With rev-vdW-DF2, we obtain for an ultrathin sheet of trigonal NbSeTe [P-3m1] (number of layers: 1) an electronic DOS in a window of about ±0.2 eV centered on the Fermi energy of 1.020 states/eV per atom.